First-principles data

In substituting for Hg in Cu2HgGeS3Se (Cm) (1 in 4) was studied in r²SCAN (remark: doubtful), where its total magnetization of the cell equals 0.167 μB and its maximum atom-resolved spin moment equals 0.022 μB.